Relaxed structures from a DFT study of the Ga vacancy at the Ga core of the Frank partial of vacancy type in GaAs (F-43m)

They can include metastable forms and reference structures, such as a clean host or a free molecule. Learned potentials proposed many of the starting structures, and made any amorphous part.

The defect in the dipole's cell (As308Ga307, charge -3), relaxed in r2SCAN:
615
Lattice="21.3215 -21.2769 -1.8854 20.0624 21.2769 1.9412 0 0 16.0337" pbc="T T T"
As 23.966 -11.871 0.049
Ga 26.287 -11.039 0.028
As 26.292 -8.58 0.032
Ga 28.544 -7.617 0.007
As 33.078 -7.461 0.032
Ga 7.817 -6.661 0.047
As 28.516 -5.209 0.022
Ga 24.01 -4.537 0.041
As 7.901 -4.182 0.035
Ga 30.564 -3.885 0.035
Ga 10.258 -3.624 -0.032
Ga 3.344 -2.967 0.041
As 24.104 -2.105 0.039
Ga 29.55 -1.701 0.037
Ga 26.368 -1.22 0.022
As 3.496 -0.472 0.041
As 37.717 -0.359 0.049
As 19.105 -18.341 0.091
Ga 21.491 -17.579 0.093
As 21.579 -15.113 0.072
Ga 23.937 -14.335 0.059
Ga 16.94 -14.099 0.077
As 16.997 -11.633 0.07
Ga 19.341 -10.945 0.065
Ga 12.412 -10.404 0.078
As 19.376 -8.494 0.062
As 12.437 -7.948 0.09
Ga 21.698 -7.749 0.052
Ga 14.801 -7.388 0.059
Ga 35.295 -6.276 0.056
As 21.708 -5.303 0.053
As 14.842 -4.956 0.061
Ga 17.186 -4.322 0.067
As 35.292 -3.743 0.05
Ga 37.659 -2.863 0.059
As 17.245 -1.904 0.089
Ga 19.559 -1.161 0.069
Ga 12.693 -0.594 0.094
Ga 14.957 2.124 0.218
As 12.6 1.738 0.871
Ga 9.472 7.566 1.785
As 7.355 6.185 1.938
As 14.098 7.655 1.924
As 9.533 10.023 1.874
Ga 11.693 11.326 1.912
Ga 27.456 -14.289 2.034
As 27.471 -11.787 2.039
Ga 29.689 -10.627 2.014
As 29.765 -8.164 2.031
Ga 25.152 -7.763 2.039
Ga 31.905 -6.791 2.04
As 25.152 -5.312 2.041
Ga 27.415 -4.387 2.026
As 31.897 -4.279 2.04
As 4.494 -3.856 2.032
Ga 6.865 -3.178 2.033
Ga 34.071 -2.943 2.047
As 27.732 -1.956 2.03
Ga 22.996 -1.236 2.048
As 7.169 -0.655 2.021
As 34.073 -0.308 2.041
Ga 4.807 0.315 2.02
Ga 31.882 0.992 2.03
As 22.99 1.187 2.046
Ga 25.297 1.968 2.034
As 4.965 2.821 2.01
As 32.156 3.476 2.022
Ga 7.371 3.607 2.017
Ga 34.539 4.031 2.024
As 25.296 4.37 2.028
As 18.547 4.537 2.046
Ga 27.639 4.942 2.02
Ga 20.832 5.353 2.031
As 34.648 6.519 2.013
As 27.712 7.369 2.01
As 20.863 7.776 2.016
Ga 30.085 7.868 2.007
Ga 16.35 8.594 1.975
Ga 23.168 8.62 1.988
As 30.112 10.323 2.003
As 16.332 11.031 1.952
Ga 25.389 11.555 1.983
As 25.533 14.025 2
As 18.674 14.296 1.962
As 21.045 17.548 1.958
As 22.678 -18.405 2.102
Ga 17.937 -17.49 2.094
As 25.114 -15.145 2.067
As 18.06 -15.009 2.081
Ga 20.42 -14.275 2.078
As 20.476 -11.81 2.068
As 13.54 -11.334 2.071
Ga 22.812 -11.041 2.056
Ga 15.889 -10.714 2.074
As 22.84 -8.582 2.053
As 15.917 -8.262 2.074
As 8.942 -7.573 2.054
Ga 18.262 -7.617 2.067
Ga 11.283 -6.969 2.063
As 18.292 -5.181 2.071
As 11.314 -4.482 2.069
Ga 20.606 -4.445 2.06
Ga 13.72 -4.113 2.066
As 20.689 -2.01 2.062
As 13.703 -1.718 2.075
Ga 16.08 -1.068 2.081
Ga 38.958 0.451 2.051
As 16.26 1.321 2.093
Ga 18.526 2.113 2.063
Ga 13.998 5.265 2.128
Ga 18.682 11.813 2.08
Ga 21.046 15.066 2.075
As 23.056 11.018 2.22
As 11.569 4.744 2.534
As 12.744 1.499 3.387
As 10.848 6.881 3.661
Ga 12.901 8.277 3.906
As 12.895 10.708 3.923
As 15.168 14.24 3.943
As 17.516 17.585 3.948
As 19.971 20.876 3.948
Ga 26.274 -11.039 4.045
As 26.283 -8.578 4.046
As 12.439 -7.937 4.043
Ga 28.52 -7.584 4.027
As 33.084 -7.474 4.042
As 28.503 -5.186 4.038
Ga 24.013 -4.539 4.049
Ga 30.562 -3.881 4.041
As 35.292 -3.743 4.049
Ga 3.344 -2.971 4.017
Ga 29.549 -1.698 4.018
Ga 26.371 -1.224 4.045
As 3.501 -0.477 4
Ga 1.164 0.393 3.995
As 30.537 0.5 4.039
Ga 35.369 0.511 4.037
As 26.399 1.154 4.045
Ga 21.863 2.043 4.049
Ga 15.042 2.119 4.028
As 8.549 2.615 4.046
As 35.618 3.047 4.032
Ga 3.746 3.652 3.995
As 28.732 4.12 4.043
As 21.916 4.469 4.037
Ga 31.118 4.484 4.038
Ga 24.217 5.24 4.043
Ga 17.439 5.373 4.045
As 31.203 6.94 4.018
Ga 33.564 7.483 4.02
As 24.242 7.654 4.002
As 17.465 7.795 3.988
Ga 26.575 8.3 3.988
Ga 19.741 8.732 3.997
As 26.603 10.725 3.987
As 20.025 11.134 3.978
Ga 28.966 11.241 4
Ga 15.151 11.756 3.952
As 22.101 13.981 3.969
Ga 24.334 14.926 3.981
Ga 17.509 15.101 3.956
Ga 19.891 18.389 3.957
As 19.106 -18.343 4.101
Ga 21.493 -17.584 4.106
As 21.577 -15.117 4.085
Ga 23.933 -14.34 4.075
Ga 16.939 -14.105 4.082
As 23.958 -11.873 4.063
As 16.997 -11.638 4.074
Ga 19.341 -10.946 4.072
Ga 12.418 -10.393 4.059
As 19.377 -8.495 4.069
Ga 21.7 -7.75 4.059
Ga 14.8 -7.368 4.084
Ga 7.809 -6.658 4.053
Ga 35.297 -6.278 4.053
As 21.711 -5.305 4.061
As 14.833 -4.931 4.093
Ga 17.182 -4.319 4.076
As 7.886 -4.175 4.059
Ga 37.659 -2.862 4.059
As 24.105 -2.106 4.053
As 17.245 -1.901 4.066
Ga 19.558 -1.154 4.056
Ga 12.699 -0.786 4.135
As 37.715 -0.358 4.053
Ga 8.237 0.11 4.145
As 19.565 1.273 4.091
As 15.176 4.509 4.088
Ga 10.248 -3.649 4.175
Ga 11.025 3.094 4.251
As 10.344 -1.226 4.815
Ga 28.614 1.832 4.799
Ga 9.558 7.324 5.785
As 9.598 9.872 5.832
As 23.064 11.008 5.758
As 7.344 6.147 5.901
As 13.998 7.523 5.939
Ga 11.693 11.304 5.925
Ga 18.659 11.79 5.861
Ga 21.038 15.054 5.861
Ga 27.491 -14.311 6.048
As 27.486 -11.803 6.036
Ga 29.718 -10.671 5.957
As 29.778 -8.193 6.004
Ga 31.903 -6.788 6.037
Ga 27.414 -4.377 6.046
As 31.896 -4.273 6.046
As 4.459 -3.866 6.034
As 27.75 -1.95 6.045
As 34.131 -0.338 6.048
Ga 4.66 0.334 6.029
Ga 31.94 0.873 6.039
As 22.944 1.176 6.049
Ga 25.223 1.928 6.038
As 4.948 2.821 6
As 32.153 3.413 6.029
Ga 7.37 3.599 6.018
Ga 34.525 4.022 6.034
As 25.337 4.351 6.024
Ga 27.665 5.073 6.025
Ga 20.815 5.343 6.037
As 34.646 6.511 6.025
As 27.698 7.465 6.008
As 20.876 7.767 5.974
Ga 30.087 7.888 6.015
Ga 16.26 8.525 5.969
Ga 23.18 8.616 6.014
As 30.12 10.338 6.003
As 16.304 10.981 5.96
Ga 25.398 11.534 6.004
As 25.531 14.011 5.966
As 18.662 14.28 5.956
As 21.044 17.541 5.961
As 22.689 -18.406 6.115
Ga 17.935 -17.491 6.102
As 25.132 -15.146 6.075
As 18.057 -15.008 6.089
Ga 20.415 -14.274 6.086
As 20.473 -11.809 6.077
As 13.531 -11.314 6.076
Ga 22.808 -11.038 6.067
Ga 15.889 -10.727 6.078
As 22.838 -8.579 6.064
As 15.919 -8.282 6.075
Ga 25.149 -7.758 6.051
As 8.96 -7.579 6.054
Ga 18.261 -7.622 6.074
Ga 11.338 -7.096 6.075
As 25.153 -5.308 6.053
As 18.288 -5.188 6.076
As 11.402 -4.666 6.082
Ga 20.601 -4.452 6.065
Ga 13.734 -4.009 6.1
Ga 6.818 -3.183 6.058
Ga 34.085 -2.959 6.053
As 20.661 -2.019 6.067
As 13.853 -1.565 6.141
Ga 22.973 -1.247 6.054
Ga 16.202 -1.026 6.087
As 6.919 -0.642 6.082
Ga 38.966 0.448 6.059
As 16.061 1.375 6.134
Ga 18.393 2.128 6.079
As 18.518 4.548 6.067
Ga 13.898 5.079 6.072
As 12.107 3.431 6.385
As 10.376 -1.189 7.342
Ga 28.615 1.832 7.272
As 10.703 6.86 7.843
Ga 12.836 8.2 7.935
As 12.88 10.66 7.936
As 19.772 11.046 7.949
Ga 15.131 11.747 7.946
Ga 22.15 11.729 7.879
As 15.159 14.237 7.95
As 22.101 14.215 7.947
Ga 17.499 15.103 7.936
Ga 26.286 -11.039 8.045
As 26.292 -8.58 8.049
Ga 28.543 -7.617 8.024
As 33.079 -7.46 8.049
As 28.516 -5.208 8.038
As 7.906 -4.178 8.046
Ga 10.265 -3.622 7.983
Ga 3.352 -2.973 8.04
Ga 26.368 -1.219 8.038
Ga 8.323 0.202 7.962
Ga 1.16 0.392 8.034
As 30.536 0.499 8.038
As 26.4 1.158 8.032
As 8.582 2.821 8.045
As 35.618 3.044 8.038
Ga 3.766 3.651 8.005
As 28.734 4.125 8.011
As 21.923 4.463 8.034
Ga 31.121 4.483 8.018
Ga 24.227 5.211 8.014
As 31.207 6.94 8.016
Ga 33.563 7.496 8.023
As 24.263 7.628 8
As 17.46 7.789 7.975
Ga 26.596 8.28 8.037
Ga 19.764 8.608 7.966
As 26.627 10.707 7.998
Ga 28.987 11.24 8.009
Ga 24.44 14.925 7.961
As 17.515 17.587 7.953
Ga 19.892 18.389 7.954
As 19.997 20.877 7.957
As 19.106 -18.345 8.108
Ga 21.491 -17.58 8.11
As 21.579 -15.114 8.089
Ga 23.936 -14.336 8.076
Ga 16.941 -14.1 8.093
As 23.965 -11.871 8.066
As 16.997 -11.633 8.086
Ga 19.341 -10.945 8.081
Ga 12.42 -10.405 8.094
As 19.376 -8.494 8.079
As 12.439 -7.949 8.104
Ga 21.698 -7.748 8.069
Ga 14.804 -7.388 8.075
Ga 7.848 -6.655 8.056
Ga 35.294 -6.274 8.064
As 21.708 -5.303 8.069
As 14.842 -4.956 8.077
Ga 24.009 -4.537 8.057
Ga 17.186 -4.322 8.083
Ga 30.563 -3.884 8.051
As 35.29 -3.742 8.066
Ga 37.656 -2.864 8.068
As 24.103 -2.104 8.055
As 17.246 -1.904 8.105
Ga 29.55 -1.701 8.052
Ga 19.559 -1.161 8.085
Ga 12.696 -0.593 8.11
As 3.495 -0.478 8.057
As 37.716 -0.361 8.065
Ga 35.368 0.509 8.061
As 19.57 1.266 8.052
Ga 21.867 2.035 8.054
As 15.117 4.524 8.115
Ga 17.395 5.365 8.073
Ga 14.958 2.123 8.233
Ga 10.727 4.356 8.159
As 12.602 1.738 8.886
Ga 9.472 7.565 9.803
As 14.099 7.656 9.94
As 9.533 10.023 9.893
Ga 11.694 11.327 9.929
Ga 29.688 -10.627 10.031
As 29.765 -8.164 10.047
Ga 27.415 -4.386 10.042
As 4.498 -3.847 10.049
As 27.732 -1.956 10.046
As 7.167 -0.658 10.039
Ga 4.805 0.31 10.037
Ga 31.881 0.991 10.046
Ga 25.3 1.96 10.05
As 4.964 2.817 10.027
As 32.157 3.474 10.037
Ga 7.371 3.604 10.034
Ga 34.541 4.03 10.04
As 25.301 4.361 10.038
Ga 27.645 4.931 10.037
Ga 20.833 5.323 10.039
As 7.355 6.183 9.955
As 34.649 6.518 10.029
As 27.725 7.358 10.021
As 20.85 7.754 10.001
Ga 30.097 7.864 10.025
Ga 23.172 8.49 10.007
Ga 16.353 8.587 9.973
As 30.121 10.319 10.014
As 23.18 10.927 9.983
As 16.323 11.027 9.963
Ga 25.52 11.586 9.998
Ga 18.649 11.85 9.953
As 25.552 14.041 9.985
As 18.649 14.312 9.965
Ga 21.002 15.073 9.953
As 21.046 17.548 9.97
As 22.677 -18.407 10.118
Ga 17.938 -17.492 10.111
As 25.113 -15.146 10.083
As 18.06 -15.01 10.097
Ga 20.42 -14.275 10.094
Ga 27.455 -14.29 10.051
As 20.475 -11.81 10.084
As 27.47 -11.787 10.056
As 13.545 -11.335 10.088
Ga 22.811 -11.041 10.073
Ga 15.893 -10.714 10.09
As 22.839 -8.582 10.07
As 15.918 -8.263 10.091
Ga 25.151 -7.763 10.056
As 8.951 -7.572 10.071
Ga 18.263 -7.617 10.084
Ga 11.295 -6.968 10.08
Ga 31.905 -6.79 10.057
As 25.152 -5.312 10.058
As 18.292 -5.181 10.088
As 11.317 -4.482 10.086
Ga 20.606 -4.446 10.076
As 31.896 -4.279 10.057
Ga 13.723 -4.113 10.083
Ga 6.882 -3.18 10.05
Ga 34.069 -2.942 10.064
As 20.689 -2.011 10.078
As 13.704 -1.717 10.091
Ga 22.996 -1.239 10.064
Ga 16.081 -1.069 10.097
As 34.072 -0.308 10.057
Ga 38.958 0.446 10.068
As 22.99 1.185 10.06
As 16.259 1.321 10.109
Ga 18.526 2.107 10.078
As 18.542 4.533 10.058
Ga 14 5.265 10.142
As 11.572 4.745 10.551
As 12.746 1.5 11.403
As 10.851 6.882 11.678
Ga 12.905 8.277 11.923
As 12.9 10.71 11.94
Ga 28.519 -7.584 12.044
Ga 29.548 -1.7 12.035
As 3.5 -0.482 12.018
Ga 1.163 0.391 12.012
Ga 15.043 2.118 12.045
As 35.618 3.046 12.049
Ga 3.745 3.651 12.012
As 31.211 6.935 12.035
Ga 33.571 7.481 12.037
As 24.271 7.623 12.019
As 17.448 7.787 12.004
Ga 26.609 8.275 12.005
Ga 19.754 8.592 12.015
As 26.64 10.707 12.004
As 19.755 11.038 11.993
Ga 29.007 11.242 12.017
Ga 15.154 11.763 11.97
Ga 22.094 11.78 12.001
As 15.162 14.243 11.96
As 22.117 14.243 11.989
Ga 24.471 14.944 12
Ga 17.494 15.11 11.974
As 17.511 17.588 11.965
Ga 19.886 18.38 11.974
As 19.973 20.868 11.965
As 19.106 -18.343 12.119
Ga 21.493 -17.584 12.124
As 21.577 -15.117 12.101
Ga 23.933 -14.34 12.091
Ga 16.94 -14.105 12.099
As 23.957 -11.873 12.079
As 16.998 -11.638 12.092
Ga 26.273 -11.039 12.061
Ga 19.342 -10.946 12.089
Ga 12.427 -10.393 12.076
As 26.283 -8.578 12.063
As 19.377 -8.496 12.086
As 12.441 -7.937 12.063
Ga 21.7 -7.75 12.076
As 33.084 -7.473 12.059
Ga 14.802 -7.368 12.101
Ga 7.841 -6.651 12.079
Ga 35.296 -6.275 12.078
As 21.711 -5.305 12.078
As 28.502 -5.186 12.054
As 14.833 -4.931 12.111
Ga 24.013 -4.54 12.066
Ga 17.183 -4.319 12.093
As 7.891 -4.171 12.082
Ga 30.561 -3.882 12.058
As 35.29 -3.743 12.066
Ga 3.352 -2.976 12.052
Ga 37.656 -2.863 12.084
As 24.105 -2.107 12.07
As 17.245 -1.901 12.083
Ga 19.559 -1.156 12.073
Ga 26.372 -1.228 12.062
As 37.715 -0.359 12.071
As 30.539 0.497 12.056
Ga 35.368 0.51 12.054
As 26.401 1.15 12.063
As 19.564 1.271 12.108
Ga 21.864 2.032 12.066
As 8.55 2.613 12.062
As 28.737 4.114 12.06
As 15.175 4.509 12.105
As 21.916 4.461 12.054
Ga 31.123 4.479 12.055
Ga 24.226 5.201 12.06
Ga 17.439 5.358 12.063
Ga 10.255 -3.647 12.194
Ga 12.701 -0.785 12.152
Ga 8.238 0.108 12.164
Ga 11.026 3.094 12.268
As 10.347 -1.225 12.832
Ga 28.616 1.826 12.818
Ga 9.558 7.324 13.802
As 9.599 9.872 13.847
As 7.344 6.148 13.916
Ga 11.694 11.305 13.943
Ga 29.718 -10.671 13.973
As 29.778 -8.192 14.02
Ga 4.66 0.335 14.048
As 4.948 2.822 14.015
As 32.155 3.411 14.048
Ga 7.37 3.599 14.034
As 25.342 4.343 14.048
Ga 27.671 5.063 14.042
As 34.647 6.51 14.044
As 14.001 7.526 13.957
As 27.709 7.457 14.031
As 20.862 7.747 14.025
Ga 30.099 7.883 14.032
Ga 16.265 8.52 14.005
Ga 23.182 8.491 14.029
As 30.129 10.335 14.027
As 23.181 10.927 14.024
As 16.298 10.981 13.984
Ga 25.525 11.566 14.022
Ga 18.628 11.828 14.022
As 25.551 14.027 14.016
As 18.64 14.297 13.988
Ga 20.995 15.065 14.018
As 21.044 17.543 13.983
As 22.689 -18.404 14.131
Ga 17.935 -17.489 14.119
As 25.132 -15.146 14.091
As 18.057 -15.007 14.107
Ga 20.416 -14.274 14.103
Ga 27.491 -14.311 14.064
As 20.473 -11.809 14.094
As 27.486 -11.803 14.052
As 13.531 -11.314 14.096
Ga 22.808 -11.038 14.084
Ga 15.889 -10.727 14.096
As 22.838 -8.58 14.081
As 15.919 -8.282 14.094
Ga 25.149 -7.758 14.068
As 8.96 -7.578 14.084
Ga 18.261 -7.623 14.092
Ga 11.338 -7.096 14.095
Ga 31.903 -6.788 14.055
As 25.153 -5.308 14.071
As 18.288 -5.188 14.094
As 11.402 -4.666 14.101
Ga 20.601 -4.452 14.082
Ga 27.414 -4.377 14.063
As 31.896 -4.273 14.063
Ga 13.734 -4.009 14.118
As 4.459 -3.865 14.065
Ga 6.818 -3.182 14.086
Ga 34.085 -2.959 14.073
As 20.661 -2.019 14.085
As 27.751 -1.95 14.063
Ga 22.973 -1.25 14.072
Ga 16.201 -1.027 14.105
As 6.919 -0.642 14.101
As 34.133 -0.339 14.066
Ga 38.966 0.448 14.076
Ga 31.941 0.871 14.057
As 22.945 1.174 14.069
Ga 25.225 1.92 14.057
Ga 18.392 2.123 14.098
Ga 34.527 4.021 14.052
As 18.513 4.544 14.089
Ga 13.901 5.08 14.092
Ga 20.817 5.312 14.063
As 13.853 -1.565 14.159
As 16.059 1.374 14.152
As 12.109 3.433 14.401
Ga 28.615 1.831 15.292
As 10.374 -1.19 15.359
As 10.704 6.859 15.858
Ga 8.324 0.205 15.981
Ga 3.766 3.652 16.022
As 28.734 4.123 16.032
Ga 31.12 4.483 16.036
Ga 24.227 5.212 16.034
As 31.206 6.939 16.037
Ga 33.563 7.496 16.041
As 24.261 7.63 16.046
As 17.46 7.789 16.006
Ga 12.836 8.199 15.956
Ga 26.595 8.282 16.047
Ga 19.764 8.608 16.035
As 12.88 10.659 15.951
As 26.625 10.709 16.046
As 19.773 11.047 16.031
Ga 28.986 11.24 16.028
Ga 15.131 11.747 15.987
As 15.159 14.237 15.971
As 22.1 14.216 16.03
Ga 24.44 14.926 16.03
Ga 17.499 15.102 16.009
As 17.515 17.587 15.975
Ga 19.892 18.39 15.992
As 19.997 20.878 15.972
Ga 1.161 0.395 16.052
As 30.537 0.498 16.056
Ga 35.37 0.509 16.079
As 26.401 1.157 16.054
As 19.57 1.266 16.072
Ga 21.867 2.036 16.075
As 8.582 2.824 16.061
As 35.618 3.044 16.056
As 15.117 4.525 16.135
As 21.923 4.463 16.064
Ga 17.395 5.366 16.101
Ga 22.151 11.73 16.12
Ga 10.726 4.355 16.175
